Q: What does PBEsol give for a free-standing 2D crystal of Ge6 Se8 Sn1?
A: The unit cell dimension a is 9.084 Å, the b is 9.084 Å and the thickness t measured between outermost atomic centres is 3.002 Å.